r²SCAN+rVV10 predicts that an N atom (in C6H18HfN3; bonded to 2 C and Hf, and to Mo of the surface; one of 2 alike) of the adsorbed product of the step Hf(NMe2)4 → Hf(NMe2)3* + NMe2* on uncovered (110) face of molybdenum (coverage 0.89 per nm²) (remark: the product may have lower forms) has a bond length d(N-C) of 1.47 angstrom, a bond length d(N-Hf) of 2.16 angstrom, a length of the N-Mo bond to the substrate of 2.28 angstrom and a height h above the top non-H atom of the adsorbate-free slab of 2.4 angstrom.

r²SCAN+rVV10 predicts that an N atom (in C8H19N2OW; bonded to C and W; one of 2 alike) of the adsorbed product of the step O-W(NtBu)2(NMe2)* + H2O → O-W(NtBu)2(OH)* + HNMe2 (earlier: W(NtBu)2(NMe2)2 binds at O-H and loses NMe2 as HNMe2) on α-cristobalite SiO2(101) surface with 4.9 single silanol groups per nm² (coverage 0.61 per nm²) (remark: the product may have lower forms) has a bond length d(N-C) of 1.44 angstrom, a bond length d(N-W) of 1.75 angstrom and a height h above the top non-H atom of the adsorbate-free slab of 2.2 angstrom.

r²SCAN+rVV10 predicts that an N atom (in C6H16HfN2; bonded to 2 C and Hf; accepting an H bond from O; one of 2 alike) of the adsorbed product of the step O-H* + O-Hf(NEtMe)3* → (O)2Hf(NEtMe)2* + HNEtMe (earlier: Hf(NEtMe)4 binds at O-H and loses NEtMe as HNEtMe) on hydroxylated alpha-phase Al2O3 (0001) with 15.3 × 10¹⁴ bridging OH groups per cm² (coverage 0.73 per nm²) (remark: the product may have lower forms) has a bond length d(N-C) of 1.45 angstrom, a bond length d(N-Hf) of 2.11 angstrom, a H···acceptor distance of the hydrogen bond accepted from O of 1.96 angstrom and a height h above the top non-H atom of the adsorbate-free slab of 2.5 angstrom.

r²SCAN+rVV10 predicts that an N atom (in C8H25N4Sn; bonded to 2 C and Sn) of reacted Sn(NMe2)4 (turned into C8H25N4Sn (with H from the slab, on Hf and O)) on HfO2(-111) (monoclinic, hydroxylated, 2.3 terminal OH nm⁻² + 2.3 bridging OH nm⁻²) (coverage 0.76 per nm²) (remark: other products may be lower) has a bond length d(N-C) of 1.44 angstrom, a bond length d(N-Sn) of 2.07 angstrom and a height h above the top non-H atom of the adsorbate-free slab of 3.1 angstrom.